Q: What does r2SCAN ΔSCF give for a tantalum interstitial defect (Taᵢ) in monoclinic hafnium(IV) oxide (charge -1, atom: Ta with 6 O at 2.09 to 2.34 Å and 4 Hf at 2.61 to 2.85 Å, part of the defect) (remark: such values missed their lab check, which had only other elements; the frozen core may make Ta's shifts 10 to 20% too large)?
A: The Ta 4f core-level shift with respect to Ta_Hf in the +1 charge state is -5.80 eV, the initial-state component of the Ta 4f XPS chemical shift, referenced to tantalum substituting for hafnium in the +1 charge state is -4.83 eV and the final-state screening term in ΔE_B(Ta 4f) relative to Ta_Hf(q = +1) is -0.97 eV.

Task: estimate the HSE06 ΔSCF on r2SCAN geometries result for a gallium–tantalum defect pair (Ga_Sn–Ta_Sn) in rutile tin(IV) oxide (charge 0, atom: Ta with 6 O at 1.93 to 2.06 Å, part of the defect) (remark: such values missed their lab check, which had only other elements; the frozen core may make Ta's shifts 10 to 20% too large).
Answer: Ta 4f core-level shift with respect to Ta_Sn in the +1 charge state -0.57 eV